Ruddlesden-Popper Sr3Ti2O7 with 2 K for Sr and 2 Ta for Ti in 2 formula units, lowest arrangement found, stress-free, space group C2, the ideal Ruddlesden-Popper cell's axes a ≤ b
functional: r2SCAN+rVV10
remark: this method missed its lab check
Δε_soft/ε_ion along a: 0.15

perovskite BaTiO3, (111) film at -2% biaxial strain, space group R3m, pseudocubic axes a ≤ b ≤ c
functional: r2SCAN+rVV10
remark: this method missed its lab check; the cell is polar, so this may be a frozen ferroelectric's response; r2SCAN+rVV10 missed a lab check of how strain shifts anatase's soft mode
Δε_soft/ε_ion along a: 0.61
fraction of the b-axis ionic permittivity due to the soft mode: 0.61

perovskite-structured BaTiO3 with 1 vacancy on the Ba sublattice and 1 on the O sublattice per 8 f.u., stress-free monoclinic Cm phase, most stable ordering found, pseudocubic frame with a ≤ b ≤ c
functional: r2SCAN+rVV10
remark: this method missed its lab check; the cell is polar, so this may be a frozen ferroelectric's response
Δε_soft/ε_ion along a: 0.16
fraction of the b-axis ionic permittivity due to the soft mode: 0.16

Ruddlesden-Popper Sr5Ti4O13, (001) film at 0% biaxial strain, space group Ccce, the ideal Ruddlesden-Popper cell's axes a ≤ b
functional: r2SCAN+rVV10
remark: this method missed its lab check; functionals disagree on whether it's polar; r2SCAN+rVV10 missed a lab check of how strain shifts anatase's soft mode
Δε_soft/ε_ion along a: 0.73
fraction of the b-axis ionic permittivity due to the soft mode: 0.73
relative weight of the soft mode in the phonon part of the permittivity (E ∥ c): 0.29